Computed values

AuSiAs (C2) by r2SCAN → rms displacement at 298 K (Au, a) 0.088 Å, rms displacement at 298 K (Au, b) 0.074 Å, rms displacement at 298 K (Au, c) 0.070 Å, rms displacement at 298 K (Si, a) 0.089 Å, rms displacement at 298 K (Si, b) 0.078 Å, rms displacement at 298 K (Si, c) 0.074 Å
Sm2US5 (Pnma) by r2SCAN → rms displacement at 298 K (Sm, a) 0.085 Å, rms displacement at 298 K (Sm, b) 0.083 Å, rms displacement at 298 K (Sm, c) 0.084 Å, rms displacement at 298 K (U, a) 0.084 Å, rms displacement at 298 K (U, b) 0.069 Å, rms displacement at 298 K (U, c) 0.077 Å
Ba5(AsO4)3Cl (P63/m) by r2SCAN → rms displacement at 298 K (Cl, c) 0.128 Å, rms displacement at 298 K (Cl, perpendicular to c) 0.116 Å
Ba3TmRu2O9 (P63/mmc) by r2SCAN → rms displacement at 298 K (O, c) 0.091 Å, rms displacement at 298 K (O, perpendicular to c) 0.093 Å
ordered Ba0.8Sr0.2S (Immm) by r2SCAN+rVV10 → rms displacement at 298 K (S, a) 0.101 Å, rms displacement at 298 K (S, b) 0.104 Å, rms displacement at 298 K (S, c) 0.102 Å
NbBO4 (I41/amd) by r2SCAN → rms displacement at 298 K (Nb, c) 0.042 Å, rms displacement at 298 K (Nb, perpendicular to c) 0.046 Å, rms displacement at 298 K (B, c) 0.052 Å, rms displacement at 298 K (B, perpendicular to c) 0.060 Å, rms displacement at 298 K (O, c) 0.054 Å, rms displacement at 298 K (O, perpendicular to c) 0.067 Å
trilithium vanadate (Pnma) by r2SCAN → rms displacement at 298 K (Li, a) 0.109 Å, rms displacement at 298 K (Li, b) 0.108 Å, rms displacement at 298 K (Li, c) 0.122 Å, rms displacement at 298 K (V, a) 0.076 Å, rms displacement at 298 K (V, b) 0.075 Å, rms displacement at 298 K (V, c) 0.077 Å
RbC4N5 (P21/c) by r2SCAN → rms displacement at 298 K (N, a) 0.199 Å, rms displacement at 298 K (N, b) 0.187 Å, rms displacement at 298 K (N, c) 0.241 Å
Sr2ZnSbN (P21/m) by r2SCAN+rVV10 → rms displacement at 298 K (Sr, a) 0.095 Å, rms displacement at 298 K (Sr, b) 0.097 Å, rms displacement at 298 K (Sr, c) 0.094 Å, rms displacement at 298 K (Zn, a) 0.087 Å, rms displacement at 298 K (Zn, b) 0.092 Å, rms displacement at 298 K (Zn, c) 0.116 Å
barium tungsten oxide (P21/c) by r2SCAN → rms displacement at 298 K (O, a) 0.103 Å, rms displacement at 298 K (O, b) 0.099 Å, rms displacement at 298 K (O, c) 0.106 Å
La2ScGaO6 (P21/c) by r2SCAN → rms displacement at 298 K (La, a) 0.071 Å, rms displacement at 298 K (La, b) 0.074 Å, rms displacement at 298 K (La, c) 0.070 Å, rms displacement at 298 K (Sc, a) 0.061 Å, rms displacement at 298 K (Sc, b) 0.061 Å, rms displacement at 298 K (Sc, c) 0.061 Å
EuBi2S4 (Pnma) by r2SCAN → rms displacement at 298 K (S, a) 0.113 Å, rms displacement at 298 K (S, b) 0.106 Å, rms displacement at 298 K (S, c) 0.110 Å
Zn(H2PO4)2·2H2O (P21/c) by r2SCAN+rVV10 → rms displacement at 298 K (P, a) 0.095 Å, rms displacement at 298 K (P, b) 0.091 Å, rms displacement at 298 K (P, c) 0.081 Å, rms displacement at 298 K (O, a) 0.121 Å, rms displacement at 298 K (O, b) 0.122 Å, rms displacement at 298 K (O, c) 0.111 Å
Sr2Co(BO3)2 (C2/m) by r2SCAN+U → rms displacement at 298 K (Sr, a) 0.072 Å, rms displacement at 298 K (Sr, b) 0.081 Å, rms displacement at 298 K (Sr, c) 0.090 Å, rms displacement at 298 K (Co, a) 0.082 Å, rms displacement at 298 K (Co, b) 0.068 Å, rms displacement at 298 K (Co, c) 0.076 Å
CaZr2TeO8 (Cmmm) by r2SCAN → rms displacement at 298 K (Ca, a) 0.103 Å, rms displacement at 298 K (Ca, b) 0.069 Å, rms displacement at 298 K (Ca, c) 0.062 Å, rms displacement at 298 K (Zr, a) 0.057 Å, rms displacement at 298 K (Zr, b) 0.078 Å, rms displacement at 298 K (Zr, c) 0.055 Å
titanium digermanide (P6222) by r2SCAN → rms displacement at 298 K (Ti, c) 0.064 Å, rms displacement at 298 K (Ti, perpendicular to c) 0.065 Å, rms displacement at 298 K (Ge, c) 0.070 Å, rms displacement at 298 K (Ge, perpendicular to c) 0.078 Å
Y2MgTe4 (C2/m) by r2SCAN+rVV10 → rms displacement at 298 K (Y, a) 0.104 Å, rms displacement at 298 K (Y, b) 0.097 Å, rms displacement at 298 K (Y, c) 0.098 Å, rms displacement at 298 K (Mg, a) 0.122 Å, rms displacement at 298 K (Mg, b) 0.138 Å, rms displacement at 298 K (Mg, c) 0.132 Å
caesium hypophosphite (Pnma) by r2SCAN → rms displacement at 298 K (Cs, a) 0.215 Å, rms displacement at 298 K (Cs, b) 0.195 Å, rms displacement at 298 K (Cs, c) 0.219 Å, rms displacement at 298 K (H, a) 0.378 Å, rms displacement at 298 K (H, b) 0.349 Å, rms displacement at 298 K (H, c) 0.328 Å
LiErO2 (P21/c) by r2SCAN → rms displacement at 298 K (O, a) 0.081 Å, rms displacement at 298 K (O, b) 0.078 Å, rms displacement at 298 K (O, c) 0.087 Å
BaYFeO4 (Pnma) by r2SCAN+U → rms displacement at 298 K (Fe, a) 0.062 Å, rms displacement at 298 K (Fe, b) 0.065 Å, rms displacement at 298 K (Fe, c) 0.063 Å, rms displacement at 298 K (O, a) 0.083 Å, rms displacement at 298 K (O, b) 0.081 Å, rms displacement at 298 K (O, c) 0.082 Å
Ba2H3Br (P-3m1) by r2SCAN → rms displacement at 298 K (Ba, c) 0.113 Å, rms displacement at 298 K (Ba, perpendicular to c) 0.109 Å, rms displacement at 298 K (H, c) 0.196 Å, rms displacement at 298 K (H, perpendicular to c) 0.178 Å, rms displacement at 298 K (Br, c) 0.119 Å, rms displacement at 298 K (Br, perpendicular to c) 0.141 Å
Cu3PSe2S2 (Pmn21) by r2SCAN → rms displacement at 298 K (Se, a) 0.101 Å, rms displacement at 298 K (Se, b) 0.094 Å, rms displacement at 298 K (Se, c) 0.088 Å, rms displacement at 298 K (S, a) 0.091 Å, rms displacement at 298 K (S, b) 0.094 Å, rms displacement at 298 K (S, c) 0.092 Å
NiWO4 (P2/c) by r2SCAN+U → rms displacement at 298 K (O, a) 0.074 Å, rms displacement at 298 K (O, b) 0.074 Å, rms displacement at 298 K (O, c) 0.071 Å
Ba3LaScS6 (R-3c) by r2SCAN+rVV10 → rms displacement at 298 K (S, c) 0.090 Å, rms displacement at 298 K (S, perpendicular to c) 0.099 Å